We ran transition-state theory on r2SCAN+rVV10 (no better than guessing on published processes) on the initial uptake of (cyclopentadienyl)trimethoxohafnium with no inhibitor on uncovered Cu(111) compared with a NH₂/NH₃ (3:1)-terminated AlN(0001) surface, one group per top Al atom (precursor at 10 Pa) (remark: this method missed its lab check on sticking probabilities; first steps on ideal surfaces, not a film's selectivity; this approach missed its lab check on selectivity; uptake on AlN may be too low) and found that its lg of the substrate-to-substrate uptake rate ratio, Cu(111) divided by AlN, T = 150 °C is 14.1.